Calculated properties

formula, system, functional, result
(111)-oriented Si slab with each top Si atom singly terminated by Cl, "recoil ejection of SiCl from the surface, kick 50° from the outward normal at a random open azimuth to the group SiCl as a whole, which has 3 Si-Si bonds to the surface and whose Si lies 2.06 Å below the highest atom, 1.15 nm² cell at 0 K, one trajectory after a recoil of 8.811 eV", r²SCAN molecular dynamics, gain in potential energy (at 17.11 fs) 1.82 eV; gain in potential energy (at 34.51 fs) 3.98 eV; gain in potential energy (at 60.19 fs) 5.56 eV; gain in potential energy (at 85.96 fs) 5.97 eV; gain in potential energy (at 114.43 fs) 6.29 eV; gain in potential energy (at 142.21 fs) 6.27 eV
"initially bare W(110), then modified (added Cl: 4.7 per nm²)", "recoil ejection of Cl from the surface, kick along the outward normal to the Cl atom, which has 3 Cl-W bonds to the surface and is outermost, 0.85 nm² cell at 0 K, one trajectory after a recoil of 4.457 eV", r²SCAN molecular dynamics, gain in potential energy (at 10.52 fs) 0.63 eV; gain in potential energy (at 23.13 fs) 1.64 eV; gain in potential energy (at 38.07 fs) 2.46 eV; gain in potential energy (at 52.86 fs) 2.96 eV; gain in potential energy (at 73.99 fs) 3.36 eV; gain in potential energy (at 98.76 fs) 3.59 eV